DFT results

crystal; symmetry; method; result
Br2 I2 U1; C2/c; r2SCAN+rVV10; "hole effective mass mh* at 7° to the [101̄] axis 6.7 m_0; hole effective mass mh* at 26° to the [101] axis 11 m_0; mh* along b 25 m_0"
barium metasilicate; P2₁2₁2₁; r²SCAN; "hole effective mass along the a axis 4.5 m_0; mh* along b 5.3 m_0; hole eff. mass (c direction) 12 m_0"
magnesium zirconium trioxide; R3c; r²SCAN; "effective mass of holes in the a–b plane 6.3 m_0; hole eff. mass (c direction) 4.0 m_0"
Cu1 S1 Se2 Sr1 Y1; Cmcm; r²SCAN; "hole effective mass along the a axis 0.53 m_0; mh* along b 1.3 m_0; hole eff. mass (c direction) 1.5 m_0"